{"compound": "diamond-cubic Ge", "space_group": "Fd-3m, cubic", "system": "arsenic–antimony defect pair (As(Ge)–Sb(Ge)), expt. lattice, Q = 0", "method": "DFT-r2SCAN", "remark": "such values missed their lab check; one k-point can split like atoms by about 0.3 eV", "initial-state Ge 2p BE shift vs. the perfect crystal (avg. of 3 atoms, 2.7 Å from defect center) [eV]": 0.06, "initial-state Ge 2p BE shift vs. the perfect crystal (avg. of 3 atoms, 3.8 Å from defect center) [eV]": 0.02, "initial-state Ge 2p BE shift vs. the perfect crystal (avg. of 3 atoms, 4.0 Å from defect center) [eV]": 0.07, "initial-state Ge 2p BE shift vs. the perfect crystal (avg. of 3 atoms, 4.3 Å from defect center) [eV]": -0.12, "initial-state Ge 2p BE shift vs. the perfect crystal (avg. of 3 atoms, 5.0 Å from defect center) [eV]": -0.02, "initial-state Ge 2p BE shift vs. the perfect crystal (avg. of 3 atoms, 6.4 Å from defect center) [eV]": -0.14}
{"compound": "diffusion of the pair of substitutional Ta and a vacancy on Ti sites along the (011) twin boundary in C54 TiSi2", "system": "axis convention a < b < c (shortest to longest)", "method": "RPBE", "remark": "not checked against measurements", "[01-1] migration barrier [eV]": 3.94}
{"compound": "breaking of the Si-N bond of the SiN_x model cluster Si(NH2)(OH)2-NHSiH3 by the H3PO4/H3O⁺ pair in water", "system": "explicit solvation by 3 extra waters, 1 molar etchant in preassociated form, associative channel", "method": "r2SCAN-D4/SMD//B3LYP-D4", "remark": "this method missed its lab check; the change with temperature is unreliable; probably overstates the barrier, as another protonated group would leave first; ωB97M-V's Si-N barriers are far below those from measured etch rates", "log₁₀(k_TST/s⁻¹) per bond (80 °C, [preassociated etchant] = 1 M)": 9.4, "log₁₀(k_TST/s⁻¹) per bond (160 °C, [preassociated etchant] = 1 M)": 10.0}
{"compound": "hydroxylated α-Al2O3(0001) slab carrying 15.3 bridging OH groups per square nanometre", "system": "reaction O-TaCl4* + H2O → O-TaCl3(OH)* + HCl (co-reactant's ligand exchange; following O-H* + TaCl5 → O-TaCl4* + HCl; the grafted Ta is bonded to one O and two OH of the surface), lateral cell size 1.37 nm²", "method": "r2SCAN+rVV10", "slab HOMO energy vs. vacuum before reaction [eV]": -7.05, "slab ε_LUMO referenced to the vacuum level (before reaction) [eV]": -3.67, "μz(TS) − μz(initial surface) per cell with z pointing out of the surface [e Å]": 0.10}